Computed values

Compound	Symmetry	System	Theory	Remark	Result
theta-Al$_2$O$_3$	C2/m	$\mathrm{Mg_{Al}}$, charge +1, spin 1, on the Al site with 6 O at a mean 1.93 Å, about Cs symmetry, nucleus: O with 3 Al at 1.77 to 1.87 Å, 2.62 Å from the atom with the most spin, mean of 2 alike	hybrid DFT (HSE06)	-	Fermi contact hyperfine coupling a$_{iso}$ of ¹⁷O -5.48 MHz; A$_{dip}$(¹⁷O) (A∥ = A$_{iso}$ + 2A_dip) -5.36 MHz; ¹⁷O quadrupole coupling constant 3.82 MHz; asymmetry parameter η 0.38; spin-up minus spin-down electron count in the atom's Voronoi cell 0.059 electrons; N$_s$↑ − N$_s$↓ in the atom's PAW sphere 0.002 electrons
HfZrO$_4$	Pc	$\mathrm{Sc_{Hf}}$–$\mathrm{Al_{Zr}}$ complex, polar orthorhombic phase, Hf and Zr in alternate (001) planes, charge -1, spin 1/2, about C1 symmetry, nucleus: O with 2 Zr at 2.01 to 2.26 Å and 1 Hf at 2.13 Å, 2.63 Å from the atom with the most spin	PBEsol on HSE06 geometries	this charge is never the stable one	Fermi contact hyperfine coupling a$_{iso}$ of ¹⁷O -8.51 MHz; A$_{dip}$(¹⁷O) (A∥ = A$_{iso}$ + 2A_dip) -15.8 MHz; ¹⁷O quadrupole coupling constant 1.68 MHz; spin-up minus spin-down electron count in the atom's Voronoi cell 0.099 electrons
low quartz (SiO$_2$)	-	$\mathrm{Cu_{i}}$–$\mathrm{Ga_{Si}}$ complex, charge -1, spin 1/2, about C1 symmetry, nucleus: O with 2 Si at 1.62 Å, 3.0 Å from the atom with the most spin	hybrid DFT (HSE06)	this charge is never the stable one	Fermi contact hyperfine coupling a$_{iso}$ of ¹⁷O -17.9 MHz; A$_{dip}$(¹⁷O) (A∥ = A$_{iso}$ + 2A_dip) -1.85 MHz; ¹⁷O quadrupole coupling constant -5.62 MHz; asymmetry parameter η 0.11; spin-up minus spin-down electron count in the atom's Voronoi cell 0.022 electrons; N$_s$↑ − N$_s$↓ in the atom's PAW sphere 0.002 electrons
monoclinic HfO$_2$	-	$\mathrm{W_{Hf}}$–$\mathrm{Lu_{Hf}}$ complex, charge 0, spin 1/2, about C1 symmetry, nucleus: O with 1 W at 1.93 Å and 2 Hf at 2.15 to 2.17 Å, 1.93 Å from the atom with the most spin	DD-PBE0 on HSE06 geometries	-	Fermi contact hyperfine coupling a$_{iso}$ of ¹⁷O 3.49 MHz; A$_{dip}$(¹⁷O) (A∥ = A$_{iso}$ + 2A_dip) -5.58 MHz; spin-up minus spin-down electron count in the atom's Voronoi cell 0.029 electrons
α-quartz GeO$_2$	-	$\mathrm{Hf_{Ge}}$–$\mathrm{F_{O}}$ complex, charge 0, spin 1/2, about C1 symmetry, nucleus: O with 2 Ge at 1.74 to 1.75 Å, 1.75 Å from the atom with the most spin	r2SCAN on HSE06 geometries	this charge is never the stable one; in a test radical the isotropic part was over 25% off the all-electron value	Fermi contact hyperfine coupling a$_{iso}$ of ¹⁷O -37.3 MHz; A$_{dip}$(¹⁷O) (A∥ = A$_{iso}$ + 2A_dip) -14.7 MHz
β-Ga$_2$O$_3$	C2/m	$\mathrm{Li_{Ga}}$–$\mathrm{Fe_{Ga}}$ complex, charge -1, spin 2, on the Ga site with 4 O at a mean 1.84 Å and the Ga site with 6 O at a mean 2.00 Å, about C1 symmetry, nucleus: O with 2 Ga at 1.86 to 1.94 Å and 1 Fe at 1.95 Å, 1.95 Å from the atom with the most spin	PBEsol on HSE06 geometries	-	Fermi contact hyperfine coupling a$_{iso}$ of ¹⁷O -16.7 MHz; A$_{dip}$(¹⁷O) (A∥ = A$_{iso}$ + 2A_dip) -2.39 MHz; ¹⁷O quadrupole coupling constant 3.97 MHz; spin-up minus spin-down electron count in the atom's Voronoi cell 0.182 electrons
InGaZnO$_4$	P2/m	vanadium incorporated on the Ga sublattice, Ga and Zn ordered in rows, charge 0, spin 1, about Cs symmetry, nucleus: O with 1 Ga at 1.88 Å, 1 V at 1.93 Å and 1 Zn at 2.00 Å, 1.93 Å from the atom with the most spin, mean of 2 alike	r2SCAN on HSE06 geometries	in a test radical the isotropic part was over 25% off the all-electron value	Fermi contact hyperfine coupling a$_{iso}$ of ¹⁷O 1.02 MHz; A$_{dip}$(¹⁷O) (A∥ = A$_{iso}$ + 2A_dip) -2.33 MHz
cubic Y$_2$O$_3$	Ia$\bar{3}$	$\mathrm{V_{Y}}$–$\mathrm{Hf_{Y}}$ complex, charge -1, spin 1/2, on the Y site with 6 O at a mean 2.28 Å and the Y site with 6 O at a mean 2.28 Å, about C1 symmetry, nucleus: O with 4 Y at 2.27 to 2.37 Å, 2.76 Å from the atom with the most spin	r2SCAN on HSE06 geometries	this charge is never the stable one; in a test radical the isotropic part was over 25% off the all-electron value	Fermi contact hyperfine coupling a$_{iso}$ of ¹⁷O -9.75 MHz; A$_{dip}$(¹⁷O) (A∥ = A$_{iso}$ + 2A_dip) -10.8 MHz
monoclinic ZrO$_2$	-	$\mathrm{Si_{Zr}}$–$\mathrm{Si_{Zr}}$ complex, charge +1, spin 1/2, about C1 symmetry, nucleus: O with 1 Si at 1.65 Å and 2 Zr at 2.18 to 2.72 Å, 2.13 Å from the atom with the most spin	hybrid DFT (HSE06)	-	Fermi contact hyperfine coupling a$_{iso}$ of ¹⁷O -72.4 MHz; A$_{dip}$(¹⁷O) (A∥ = A$_{iso}$ + 2A_dip) -57.7 MHz; ¹⁷O quadrupole coupling constant 5.21 MHz; asymmetry parameter η 0.38; spin-up minus spin-down electron count in the atom's Voronoi cell 0.344 electrons; N$_s$↑ − N$_s$↓ in the atom's PAW sphere 0.011 electrons
ZrSiO$_4$	I4$_1$/amd	$\mathrm{Y_{Zr}}$, charge +1, spin 1, about C1 symmetry, nucleus: O with 1 Si at 1.60 Å, 1 Zr at 2.17 Å and 1 Y at 2.34 Å, 3.15 Å from the atom with the most spin	PBEsol on HSE06 geometries	-	Fermi contact hyperfine coupling a$_{iso}$ of ¹⁷O -0.93 MHz; A$_{dip}$(¹⁷O) (A∥ = A$_{iso}$ + 2A_dip) -6.69 MHz; ¹⁷O quadrupole coupling constant 3.31 MHz; spin-up minus spin-down electron count in the atom's Voronoi cell 0.085 electrons
cassiterite (SnO$_2$)	-	$\mathrm{Zn_{Sn}}$–$\mathrm{Sb_{Sn}}$ complex, charge +1, spin 1, about C1 symmetry, nucleus: O with 2 Sn at 2.17 to 2.18 Å and 1 Zn at 2.22 Å, 2.9 Å from the atom with the most spin	hybrid DFT (HSE06)	-	Fermi contact hyperfine coupling a$_{iso}$ of ¹⁷O -24.8 MHz; A$_{dip}$(¹⁷O) (A∥ = A$_{iso}$ + 2A_dip) -66.4 MHz; ¹⁷O quadrupole coupling constant -13.7 MHz; asymmetry parameter η 0.11; spin-up minus spin-down electron count in the atom's Voronoi cell 0.924 electrons; N$_s$↑ − N$_s$↓ in the atom's PAW sphere 0.013 electrons
rutile TiO$_2$	-	$\mathrm{Fe_{Ti}}$, charge -1, spin 5/2, about D2h symmetry, nucleus: O with 2 Ti at 1.90 to 1.91 Å and 1 Fe at 2.02 Å, 2.02 Å from the atom with the most spin, mean of 2 alike	r2SCAN on HSE06 geometries	in a test radical the isotropic part was over 25% off the all-electron value	Fermi contact hyperfine coupling a$_{iso}$ of ¹⁷O -12.8 MHz; A$_{dip}$(¹⁷O) (A∥ = A$_{iso}$ + 2A_dip) -1.60 MHz